Computed values

## SiGeCOS [Cc]
LAK results
remark: doubtful: it includes the strain energy of another functional's geometry
mixing energy relative to Ge2COS and Si2COS in the Cc structure: 8.971 meV atom⁻¹

## Si3GeC2O2S2 [P1]
LAK results
remark: doubtful: it includes the strain energy of another functional's geometry
mixing energy relative to Ge2COS and Si2COS in the Cc structure: 4.484 meV atom⁻¹